Within LDA, the (1 0 0) facet of Hf1 O4 W1 (Pmn2_1, orthorhombic) (film thickness 9.1 Å) is found to have a work function φ of 3.06 eV. Within PBE, Ag1 C4 Li3 Mg2 O12 (P1, triclinic) is found to have a calculated band gap Eg of 3.04 eV.